Task: estimate the MS1 result for vanadium substituting for Zr in SrLa2ZrO6 [R3] (site fraction 1/4).
Answer: net magnetic moment of the simulation cell (spin only) 0.999 μ_B and largest on-site spin moment 0.953 μ_B

Task: estimate the vdW-DF-cx result for Au substituting for In (Au_In) in delafossite silver indium oxide [R-3m] (site fraction 1/7).
Answer: net magnetic moment of the simulation cell (spin only) 1.926 μ_B and largest on-site spin moment 0.732 μ_B

Task: estimate the PBEsol result for P substituting for Zn (P_Zn) in kesterite copper zinc germanium sulfide (site fraction 1/5).
Answer: net magnetic moment of the simulation cell (spin only) 1 μ_B and largest on-site spin moment 0.231 μ_B

Task: estimate the WC result for N substituting for O (site 2 of 4) in Na2BSO4F3 [P-1] (4.17% N).
Answer: net magnetic moment of the simulation cell (spin only) 1 μ_B and largest on-site spin moment 0.770 μ_B

Task: estimate the mBEEF result for Pb substituting for Na (Pb_Na) in CsNa2H3 [Immm] (site fraction 1/18).
Answer: net magnetic moment of the simulation cell (spin only) 0.998 μ_B and largest on-site spin moment 0.254 μ_B

Q: What does PBEsol give for P substituting for S (P_S) (next to 3 Ba, 1 Ca and 2 Sr) in Ba2SrCaS4 [P2/m] (site fraction 1/16)?
A: The net magnetic moment of the simulation cell (spin only) is 1 μ_B and the largest on-site spin moment is 0.573 μ_B.

Task: estimate the r2SCAN result for N substituting for O (site 8 of 9) in Al2O3 [Pm] (1 in 18).
Answer: net magnetic moment of the simulation cell (spin only) 1 μ_B and largest on-site spin moment 0.639 μ_B

Q: What does LDA+U give for a neutral O monovacancy (V_O) (site 1 of 2) in Tl2Cr2PbO8 [R-3m] (26 atoms per supercell)?
A: The net magnetic moment of the simulation cell (spin only) is 2.001 μ_B and the largest on-site spin moment is 2.271 μ_B.

Q: What does PBEsol give for N substituting for O (N_O) (3-fold site) in BaHfV2O8 [P-3m1] (12.5% N-doped)?
A: The net magnetic moment of the simulation cell (spin only) is 1 μ_B and the largest on-site spin moment is 0.513 μ_B.

Q: What does r2SCAN give for C substituting for N (site 1 of 3) in Ga2AlN3 [P-4m2] (1 in 24) (remark: doubtful)?
A: The net magnetic moment of the simulation cell (spin only) is 0.333 μ_B and the largest on-site spin moment is 0.133 μ_B.

Task: estimate the PBEsol result for Rh substituting for Zr (Rh_Zr) in baddeleyite (zirconia) (site fraction 1/8).
Answer: net magnetic moment of the simulation cell (spin only) 1 μ_B and largest on-site spin moment 0.501 μ_B

Q: What does r2SCAN give for O substituting for F (O_F) (site 3 of 3) in BaSn2F5I [Pmma] (site fraction 1/20) (remark: doubtful)?
A: The net magnetic moment of the simulation cell (spin only) is 1 μ_B.

Q: What does PBEsol give for a neutral Br vacancy (4-fold site) in Li2FeBr4 [Cmmm] (28-atom cell)?
A: The net magnetic moment of the simulation cell (spin only) is 15 μ_B and the largest on-site spin moment is 3.361 μ_B.

Q: What does SOGGA give for a neutral Cu interstitial in SrCuCrS3 [P21/m] (24-atom cell) (remark: doubtful: the moment doesn't fit the electron count, so bands are partly filled on this k-mesh)?
A: The net magnetic moment of the simulation cell (spin only) is 12.7 μ_B and the largest on-site spin moment is 3.078 μ_B.

Task: estimate the r2SCAN+D3(BJ)-ATM result for a neutral At monovacancy (V_At) in Tl3OAt [P63/mmc] (30 atoms per supercell) (remark: doubtful).
Answer: net magnetic moment of the simulation cell (spin only) 0.000 μ_B and largest on-site spin moment 0.000 μ_B

Task: estimate the vdW-DF result for Pb substituting for Ta (Pb_Ta) in M'-yttrium tantalate (site fraction 1/4).
Answer: net magnetic moment of the simulation cell (spin only) 1 μ_B and largest on-site spin moment 0.218 μ_B